{"compound": "low quartz (SiO2)", "system": "P_Si-O_i pair, charge 0, spin 1/2, about C2 symmetry, nucleus: Si with 4 O at 1.61 Å, 3.39 Å from the atom with the most spin", "method": "r2SCAN on HSE06 geometries", "remark": "the isotropic part lacks core polarization", "²⁹Si isotropic hyperfine coupling constant [MHz]": 0.03, "anisotropic HF interaction constant b for ²⁹Si (defined by A∥ = a + 2b) [MHz]": -0.32}
{"compound": "4H-SiC", "space_group": "No. 186", "system": "B_Si-H_i pair, 4H polytype, charge -1, spin 1/2, on the hexagonal site of Si, about C3v symmetry, nucleus: Si with 4 C at 1.87 to 1.91 Å, 2.55 Å from the atom with the most spin, mean of 3 alike", "method": "DD-PBE0 on HSE06 geometries", "remark": "the isotropic part lacks core polarization", "²⁹Si isotropic hyperfine coupling constant [MHz]": -26.6, "anisotropic HF interaction constant b for ²⁹Si (defined by A∥ = a + 2b) [MHz]": -1.90}
{"compound": "zinc-blende Si0.5Ge0.5", "space_group": "No. 216", "system": "Ge_i defect, an ordered alloy, charge +1, spin 1/2, about Cs symmetry, nucleus: Si with 4 Ge at 2.40 to 2.51 Å and 1 Si at 2.44 Å, 2.44 Å from the atom with the most spin, mean of 2 alike", "method": "PBEsol on HSE06 geometries", "remark": "this charge is never the stable one; the isotropic part lacks core polarization", "²⁹Si isotropic hyperfine coupling constant [MHz]": -39.4, "anisotropic HF interaction constant b for ²⁹Si (defined by A∥ = a + 2b) [MHz]": -1.87}
{"compound": "diamond cubic Si", "space_group": "No. 227", "system": "Zn_Si defect, charge -1, spin 1/2, about Cs symmetry, nucleus: Si with 4 Si at 2.36 Å, 5.94 Å from the atom with the most spin, mean of 2 alike", "method": "DD-PBE0 on HSE06 geometries", "remark": "the isotropic part lacks core polarization", "²⁹Si isotropic hyperfine coupling constant [MHz]": -11.0, "anisotropic HF interaction constant b for ²⁹Si (defined by A∥ = a + 2b) [MHz]": -4.22}
{"compound": "β-Si3N4", "space_group": "P63/m", "system": "Mg on Si's site next to O on N's site, charge +1, spin 1, on the N site with 3 Si at a mean 1.74 Å, about C1 symmetry, nucleus: Si with 4 N at 1.71 to 1.74 Å, 4.12 Å from the atom with the most spin", "method": "HSE06", "remark": "the isotropic part lacks core polarization", "²⁹Si isotropic hyperfine coupling constant [MHz]": 13.3, "anisotropic HF interaction constant b for ²⁹Si (defined by A∥ = a + 2b) [MHz]": 0.24}
{"compound": "HfSiO4", "space_group": "I41/amd", "system": "N on O's site next to interstitial H, charge +1, spin 1/2, about C1 symmetry, nucleus: Si with 3 O at 1.60 to 1.61 Å and 1 N at 1.75 Å, 1.75 Å from the atom with the most spin", "method": "r2SCAN on HSE06 geometries", "remark": "this charge is never the stable one; the isotropic part lacks core polarization", "²⁹Si isotropic hyperfine coupling constant [MHz]": 28.9, "anisotropic HF interaction constant b for ²⁹Si (defined by A∥ = a + 2b) [MHz]": -0.23}
{"compound": "Si2N2O", "space_group": "Cmc21", "system": "Fe on Si's site, charge -2, spin 2, about C1 symmetry, nucleus: Si with 1 O at 1.64 Å and 3 N at 1.64 to 1.75 Å, 3.04 Å from the atom with the most spin", "method": "PBEsol on HSE06 geometries", "remark": "the isotropic part lacks core polarization", "²⁹Si isotropic hyperfine coupling constant [MHz]": 2.49, "anisotropic HF interaction constant b for ²⁹Si (defined by A∥ = a + 2b) [MHz]": -0.46}